Calculated properties

r²SCAN run on Ga2In2AsP3 (space group R3m), at a pressure of 1 GPa finished: lattice parameter a = 4.018 Å, cell length c = 40.30 Å, density = 4.746 g/cc, average distance from each atom to its closest neighbor = 2.377 Å, d_min(P–first shell) = 2.186 Å, longest center-to-vertex distance in the P coordination polyhedron = 2.450 Å